Computed values

crystal & space group & method & result \\
\hline
TlSb(BO3)2 & R-3, rhombohedral & PBEsol & calculated minimum direct energy gap 3.69 eV \\
SnGeI4 & Pmm2 & HSE06 & calculated minimum direct energy gap 1.43 eV; calculated band gap including spin-orbit coupling 0.98 eV \\